Computed values

Calculations on ScBiFe2O6 in R3 (spins alternating (0001) planes) with r2SCAN yield a crystallographic density D<sub>x</sub> of 6.607 g/cm³ and a nearest-neighbor distance averaged over all atoms of 2.010 angstrom. Calculations on AgNaAl2Te4 in I-4 with AM05 yield a ΔE<sub>f</sub> of -0.4 eV/atom. Calculations on H<sub>8</sub>NC<sub>3</sub>Cl in #14 (under uniaxial strain of +1.2% in the [010] direction) with r2SCAN (remark: without LO-TO splitting) yield a highest-frequency Γ mode without LO–TO splitting of 3137 1/cm. Calculations on Ba5Al6 in P-6m2 with SCAN+rVV10 yield a ΔE<sub>f</sub> of -0.3 eV/atom. With PBEsol, we obtain for Hg1 S2 Se2 Zn3 in #160 a ΔE<sub>f</sub> of -0.6 eV/atom. Calculations on Cd2PtO4 in Cmmm with HSE06 (remark: doubtful) yield a calculated min. direct gap of 1.722 eV. Calculations on M-europium orthotantalate with r2SCAN (remark: doubtful: it includes the strain energy of another functional's geometry) yield a ΔE<sub>f</sub> of -3.3 eV/atom. Calculations on Co2 Ge2 Y1 in #139 with HSE06 yield a calculated VBM–CBM gap of 0.0 eV. With r2SCAN, we obtain for Mo5 Nb4 Ti1 in #123 a crystallographic density D<sub>x</sub> of 9.047 g/cm³, a nearest-neighbor distance averaged over all atoms of 2.776 angstrom, a lattice parameter a of 3.211 angstrom, a lattice parameter c of 16.01 angstrom and an avg. NN distance at the Ti site (8 neighbors) of 2.768 angstrom. With r²SCAN+SOC, we obtain for Ca3 Mg1 Zn3 in #44 (remark: doubtful: it includes the strain energy of another functional's geometry) a ΔE<sub>f</sub> of -0.2 eV/atom. Calculations on Cu4In4Se7S in Imm2 with r2SCAN yield a lattice parameter a of 8.192 angstrom, a b lattice parameter of 8.203 angstrom, a lattice parameter c of 11.49 angstrom, a crystallographic density D<sub>x</sub> of 5.582 g/cm³, a nearest-neighbor distance averaged over all atoms of 2.431 angstrom and a minimum first-shell coordination distance d<sub>min</sub> of In of 2.534 angstrom. Calculations on S1 Se1 Te1 Zn3 in #44 (under uniaxial strain of -3% in the [010] direction) with GLLB-SC yield a calculated min. direct gap of 1.709 eV. Calculations on Fe1 Ir3 in #221 (under uniaxial strain of +0.75% in the [110] direction) with OFR2 yield a density of states within about 0.4 eV of the Fermi energy of 1.025 states/eV per atom and a largest single-site spin moment (m<sub>max</sub>) of 2.662 μB. Calculations on Hf2FeN in P63/mmc with r2SCAN yield a calculated VBM–CBM gap of 0.0 eV. Calculations on Bi2 Se2 Te1 in #6 with PET-OMAD-S+D3(BJ) (machine-learned potential) yield a Voigt–Reuss–Hill shear modulus of 23.02 GPa, an E<sub>VRH</sub> of 59.03 GPa and an isotropic Poisson ratio (VRH) of 0.282. Calculations on Ta4FeZn in P4/mmm with HSE06 yield a ΔE<sub>f</sub> of 0.2 eV/atom. With r2SCAN, we obtain for Ba2 Bi2 O5 in #46 (-4.5% equibiaxial strain in (001)) a calculated min. direct gap of 1.590 eV. Calculations on C<sub>20</sub>H<sub>28</sub>Br<sub>2</sub>O<sub>4</sub> in #14 with optB86b-vdW (remark: doubtful) yield a directional harmonic mean hole mass ⟨1/m<sub>h</sub>*⟩⁻¹ of 4.746 m_0. Calculations on Hg2 Mg1 Te4 Zn1 in #115 with HSE06 yield a lattice parameter a of 4.550 angstrom, a lattice parameter c of 12.86 angstrom, a crystallographic density D<sub>x</sub> of 6.248 g/cm³, a nearest-neighbor distance averaged over all atoms of 2.763 angstrom, a minimum first-shell coordination distance d<sub>min</sub> of Hg of 2.831 angstrom and a longest Hg bond length in the first coordination shell of 2.833 angstrom. Calculations on Cu1 K3 S2 in #141 with r2SCAN yield a calculated min. direct gap of 2.533 eV. Calculations on As2 Ru2 Se1 Te1 in #2 with PBEsol yield a volume per atom of 19 Å³ per atom. Calculations on Al1 Ba1 Br6 in #225 (under 3 GPa) with PBEsol yield a volume per atom of 39 Å³ per atom. With PET-OMat-S (machine-learned potential), we obtain for Au1 Ni1 Zn10 in #44 (remark: without LO-TO splitting) a highest-frequency Γ mode without LO–TO splitting of 209 1/cm. With r2SCAN, we obtain for ZnSnBi2 in Fm-3m a density of states within about 0.2 eV of the Fermi energy of 0.584 states/eV per atom and an average Fermi velocity of 8.823 10⁵ m/s.